First-principles data

NaBaAgSnSe4 (I-4), (100) facet, 11.1 Å film; mBEEF; electron affinity (EA) 4.2 eV
PbSnSe2 (P4/nmm), (101) facet, 8.0 Å film; r2SCAN; electron affinity (EA) 3.4 eV
Rb2RhF6 (P-3m1), (11-20) facet, 8.8 Å film; r²SCAN+D3(BJ); electron affinity (EA) 6.2 eV
NaTl2AlF6 (Fm-3m), (110) facet, 5.9 Å film; HSEsol+SOC; electron affinity (EA) 2.5 eV
Sc2Se3 (scandium(III) selenide) (P2_1/m), (010) facet, 7.6 Å film; LDA; electron affinity (EA) 4.7 eV
Sr4CaO5 (I4/m), (110) facet, 16.9 Å film; r²SCAN+D4; electron affinity (EA) 0.8 eV
KTlCl4 (I4_1/a), (101) facet, 12.6 Å film; PBEsol; electron affinity (EA) 4.5 eV
In5P4Sb (Imm2), (100) facet, 8.5 Å film; mTASK; electron affinity (EA) 3.0 eV
PbSnTe2 (Amm2), freestanding sheet, 3 layers; PBEsol (remark: doubtful); electron affinity (EA) 3.4 eV
Sc6PtSe5 (C2/m), (010) surface, 11.5 Å film; HSE06; electron affinity (EA) 2.8 eV
rhombohedral chromium(III) chloride, freestanding sheet, 2 layers; r²SCAN+rVV10; electron affinity (EA) 4.9 eV
Al2BAs3 (Imm2), (100) surface, 11.2 Å film; MS-B86bl; electron affinity (EA) 4.2 eV
LaCuS2 (P3m1), (11-20) facet, 10.1 Å film; r2SCAN; electron affinity (EA) 2.3 eV
Ta2VO6 (P-31m), (11-20) facet, 10.3 Å film; HSE12s; electron affinity (EA) 3.9 eV
Hf2PtSe3Te3 (Cm), freestanding sheet, 2 layers; HSE06+D3 (remark: doubtful: the cells may differ in a second way, such as a distortion that only some of them made, so their differences needn't come from the stated change); electron affinity (EA) 4.2 eV
SrAl2Te4 (I422), (100) facet, 16.4 Å film; HSE06; electron affinity (EA) 3.6 eV
Ba2MgS2I2 (I4/mmm), (100) facet, 12.4 Å film; r2SCAN; electron affinity (EA) 2.2 eV
MgSeO4 (magnesium selenate) (I-4), (100) facet, 5.4 Å film; N12-SX; electron affinity (EA) 3.7 eV
MgY2Te4 (C2/m), (010) surface, 10.6 Å film; PBEsol; electron affinity (EA) 4.0 eV
Ca2NCl (calcium nitride chloride) (P6_3/mmc), (11-20) facet, 3.6 Å film; HISS; electron affinity (EA) 1.4 eV
SnPtS2Se2 (Cm), freestanding sheet, 1 layer; rVV10 (remark: doubtful); electron affinity (EA) 4.7 eV
PbZrO3 (P21/c), (110) surface, 8.7 Å film; PBEsol; electron affinity (EA) 2.8 eV
BaLaNO (R3m), (11-20) facet, 11.3 Å film; PBEsol+D3; electron affinity (EA) 1.2 eV
Ba2CN2Br2 (C2/m), (010) surface, 11.5 Å film; LDA; electron affinity (EA) 2.0 eV